Co47Ga16Bi [Fmm2] by r2SCAN -> bulk modulus B$_{0}$ 174 GPa